Simulation summary

BaSn3Zn2 in P6/mmm, No. 191 / DFT-PBEsol / formation energy per atom -0.3 eV per atom